First-principles data

## rhombohedral Zr4WSi5 (R-3m), at a pressure of 4 GPa
DFT-r2SCAN results
mean atomic volume: 18.3 Å3/atom

## rhombohedral In4P2NSb (R3m), (0001)-plane biaxial strain: +0.5%
DFT-r2SCAN results
calculated band gap: 0.00 eV

## orthorhombic Cd3SbAs (Cmme)
PET-MAD-S 1.6 (machine-learned potential) results
remark: without LO-TO splitting
highest optical phonon frequency at Γ: 178 cm-1

## trigonal ordered In0.5Ga0.5Se0.5Te0.5 (P-3m1)
PBE+D3(BJ) results
mean atomic volume: 29.4 Å3/atom

## tetragonal NaInTe2 (I4/mcm)
GLLB-SC results
calculated band gap: 1.51 eV

## Na6TaNbO16 (C2)
DFT (LDA) results
average electron effective mass: 1.57 m₀

## rhombohedral ZnSnO3 (R3m), (0001)-plane biaxial strain: +2.4%
r2SCAN+rVV10 results
mean atomic volume: 12.0 Å3/atom

## monoclinic Nb3CN2 (C2/m), -2.25% equibiaxial strain in (001), other strain components zero
PET-OMAD-S (machine-learned potential) results
energy difference ΔE with respect to the unstrained lattice: 24.94 meV atom⁻¹
average in-plane normal stress (+ tensile, − compressive): -17.58 GPa

## KBiTi2O6 (Fm-3m)
DFT-r2SCAN results
unit cell dimension a: 7.783 Å
ρ: 6.197 g/cm3
mean distance to the closest neighbouring atom: 2.107 Å
shortest K nearest-neighbour distance: 2.752 Å
first-shell K bond distance (max.): 2.752 Å
experiment: K0.5Bi0.5TiO3 (alloy, tetragonal, P4mm): density 5.77 g/cm³ (ceramic, 298 K, X-ray density, powder XRD Rietveld)

## trigonal ordered Sn0.75Si1.25GeC (P3m1), at a pressure of 5 GPa
optB88-vdW results
calculated band gap: 0.00 eV

## SiGe (P3m1), at 1 GPa
GFN1-xTB (tight binding) results
lowest Γ-point phonon frequency excluding acoustic modes (imaginary reported as negative): 54.55 cm-1

## hexagonal SnC (P6_3mc)
SCAN results
calculated band gap: 0.79 eV